DFT results

1. RbClF2 (R-3m, no. 166): RPA@r2SCAN formation energy -1.73 eV per atom
2. Al2C (P63/mmc, no. 194): PBEsol+D3 formation energy 0.00 eV per atom